{"formula": "I5 In1 Si1", "sg": "C2/c", "xc": "r²SCAN+rVV10", "energy above the convex hull of competing phases [meV/atom]": 34}
{"formula": "Br6 Cs2 K1 Y1", "sg": "P4₂/m", "xc": "r²SCAN+rVV10", "energy above the convex hull of competing phases [meV/atom]": 4}